First-principles data

Crystal; Space group; System; Method; Maximum first-shell bond length around nitrogen [Å]; Strain perpendicular to the (001) plane [%]
monoclinic Al3 Ga3 In2 N8; Pm; (001)-plane biaxial strain: -1%; GGA-PBEsol; 2.174; 0.539